| formula | theory | remark | thermochemical threshold energy at 0 K [eV] |
|---|---|---|---|
| electron ionization of gaseous Zr(OH)2 with neutral loss of Zr(OH) to leave OH⁺ and 2 free electrons | r2SCAN-D4//ωB97X-D3(BJ) | not checked against measurements; a ground state's spin is unsure | 18.52 |